Simulation summary

Task: estimate the LDA result for Ruddlesden-Popper Sr5Ti4O13 ((001) film at +3% biaxial strain, space group Cmc21, the ideal Ruddlesden-Popper cell's axes a ≤ b, single domain at 0 K and fixed strain) (remark: the same calculation in r2SCAN+rVV10 missed its lab check; the cell is polar, so this may be a frozen ferroelectric's response).
Answer: permittivity between fields of ±1 MV/cm (normal to the film) 29.2, polarization induced by 1 MV/cm (normal to the film) 2.50 μC/cm² and energy density stored at 1 MV/cm (normal to the film) 1.25 J/cm³